Simulation summary

Q: What does DFT (r2SCAN) give for La3Au4Ga7 (C2/m)?
A: The interband ε2 (0.5 eV) is 89, the interband ε2 (0.75 eV) is 66, the interband ε2 (1 eV) is 50, the interband ε2 (1.25 eV) is 42, the interband ε2 (1.5 eV) is 34 and the interband ε2 (2 eV) is 20.

Q: What does DFT (r2SCAN) give for Mn2Rh5CuB2 (P4/mbm)?
A: The magnetic moment is 0.0 μB/atom.

Task: estimate the DFT (r2SCAN) result for 119Sn Mössbauer spectroscopy of Sr7Sn(BO3)6 (R-3).
Answer: isomer shift against CaSnO3 or SnO2 (Sn) 0.05 mm/s, quadrupole splitting (Sn) -0.30 mm/s, field gradient Vzz (Sn) 3.62 ×10²¹ V/m² and field gradient's asymmetry (Sn) 0.00

Task: estimate the DFT (r2SCAN) result for Ti2AgZn (P4mm).
Answer: mean Bader basin volume (Ti) 14.0 Å³, mean Bader basin volume (Ag) 19.6 Å³ and mean Bader basin volume (Zn) 16.3 Å³